HSE06 hybrid DFT predicts that a (11-20) slab of GaBNP (space group #156) (6.4-Å-thick slab) has a theoretical band gap of 2.44 eV.
r2SCAN meta-GGA gives a (100) slab of BaBi5 (space group #71) (7.6-Å-thick slab) a density of states within about 0.2 eV of the Fermi level of 0.679 states/eV per atom.
DFT (PBEsol) gives a (100) slab of Rh5Cu (space group #12) (11.9-Å-thick slab) a surface energy of 2.84 J/m2.
r2SCAN+SOC predicts that a neutral silicon vacancy defect in CaPdAlSi2 (space group #119) (45-atom simulation cell) has a density of states within about 0.4 eV of the Fermi level of 0.238 states/eV per atom.
HISS gives a sheet of ScBr2I (space group C2/m) (1 layer) a theoretical band gap of 4.36 eV.
HSE12 gives a neutral H interstitial in Ge7Si4C (space group Cm) (36-atom cell) a density of states within about 0.4 eV of the Fermi level of 0.082 states/eV per atom.
DFT (PBEsol) gives a (110) slab of TaCuZn2 (space group #123) (7.9-Å-thick slab) a density of states within about 0.2 eV of the Fermi level of 0.450 states/eV per atom.
optB88-vdW predicts that V2NbTa2C5 (space group #139) (remark: doubtful: it includes the strain energy of another functional's geometry) has an energy of formation of -0.64 eV/atom.
DFT (PBEsol) predicts that Ba4Sr3CaTe8 (space group #166) has a hole mass (harmonic mean over directions) of 0.357 m_e and an energy of mixing from BaSrTe2 and BaCaTe2 in the R-3m structure of 3.578 meV/atom.
r2SCAN meta-GGA gives the (110) surface of Bi2Si2O7 (space group C2/m) (16.7 Å film) an ionization energy of 6.40 eV.
DFT-LDA gives the (100) surface of MoNi4 (space group I4/m) (5.7 Å film) (remark: doubtful: it includes the strain energy of another functional's geometry) a surface energy of 3.50 J/m2.
DFT (PBEsol) predicts that La2RuIr3 (space group #194) has a bulk modulus of 186 GPa.
PBEsol+D3(BJ) predicts that a neutral cadmium interstitial in Cd7Se6Te (space group #160) (42-atom simulation cell) has a theoretical gap between filled and empty levels of 0.000 eV.
DFT (PBEsol) gives a neutral nickel vacancy defect (site 2 of 3) in Ni3Sb (space group #139) (32-atom simulation cell) a density of states within about 0.4 eV of the Fermi level of 0.793 states/eV per atom.
HSE06 hybrid DFT gives a (11-20) slab of SrIn2SnO6 (space group #148) (11.1-Å-thick slab) an electron affinity of 4.10 eV.
DFT (PBEsol) predicts that a tungsten substitutional on scandium (next to 2 As and 3 S) in Sc8As4S3 (space group #12) (substitution level 1/16) has a substitution energy of 4.40 eV.